First-principles data

PBEsol on rescaled r²SCAN geometries predicts that C trapped at a vacancy of Al in CuAl2 (I4/mcm) (remark: not checked against measurements) has a log10 of the vacancy concentration per host atom required to trap 50% of the C at 100 °C of -4.0, a log10 of the vacancy concentration per host atom required to trap 50% of the C at 400 °C of -2.6 and a log10 of the vacancy concentration per host atom required to trap 50% of the C at 800 °C of -1.9.

PBEsol on rescaled r²SCAN geometries gives C trapped at a vacancy of Rh in RhAl (Pm-3m) (remark: not checked against measurements) a log10 of the vacancy concentration per host atom required to trap 50% of the C at 100 °C of -17.0, a log10 of the vacancy concentration per host atom required to trap 50% of the C at 400 °C of -9.7 and a log10 of the vacancy concentration per host atom required to trap 50% of the C at 800 °C of -6.4.